{"compound": "ordered Cd0.5Zn0.5S", "space_group": "P3m1", "system": "neutral Li interstitial (Li_i), 36-atom host supercell, chemical potentials taken from the elemental phases", "method": "MACE-MPA-0+D3(BJ) (machine-learned potential)", "formation energy [eV]": -1.05}
{"compound": "Si2N2O", "space_group": "Cmc21", "system": "neutral Si vacancy, 30-atom cell, from the pure elements", "method": "r2SCAN+D3(BJ)", "remark": "doubtful: it includes the strain energy of another functional's geometry", "formation energy [eV]": 13.31}
{"compound": "ordered GaP0.5Sb0.5", "space_group": "R3m", "system": "neutral antisite Ga on the Sb sublattice (Ga_Sb) (site 1 of 2), 32-atom host supercell, chemical potentials taken from the elemental phases", "method": "PET-OMAD-S (machine-learned potential)", "formation energy [eV]": 0.86}
{"compound": "ordered HgSe0.5Te0.5", "space_group": "R3m", "system": "neutral vacancy on the Se sublattice (V_Se), 28-atom host supercell, chemical potentials taken from the elemental phases", "method": "PBE+D3", "formation energy [eV]": 1.04}